Simulation summary

Compound	System	Method	Remark	Result
GaN in the P63mc structure containing 6.1×10²⁰ antimony impurities per cubic centimeter on 1.39% of the nitrogen lattice positions	periodic neutral impurities, r2SCAN lattice of the undoped host, spin-orbit coupling neglected	LAK on r2SCAN geometries	not checked against measurements	calculated average energy of the dopant-induced band in the gap above Ev 0.76 eV; calculated E_min − E_VBM for the impurity band in the gap 0.65 eV; calculated upper edge of the in-gap impurity band relative to the VBM 0.87 eV; electron filling of the in-gap dopant band 100 %; Sb site-projected character of the impurity band (IB) within the bandgap 37 %; projection of the in-gap impurity band onto the atoms adjacent to Sb 17 %
Ge-site-doped SiGe (F-43m) with 3.7×10²⁰ S atoms per cm³ (1.56% of that sublattice)	ordered alloy, periodic neutral dopants on -43m-symmetry sites, pristine r2SCAN cell, no SOC	HSE06 on r2SCAN geometries	not checked against measurements; another form is close in energy, and other methods may prefer it; its carriers are neither clearly free nor bound	calculated average energy of the dopant-induced band in the gap above Ev 0.83 eV; calculated E_min − E_VBM for the impurity band in the gap 0.48 eV; calculated upper edge of the in-gap impurity band relative to the VBM 0.94 eV; electron filling of the in-gap dopant band 97 %; S site-projected character of the impurity band (IB) within the bandgap 13 %; projection of the in-gap impurity band onto the atoms adjacent to S 33 %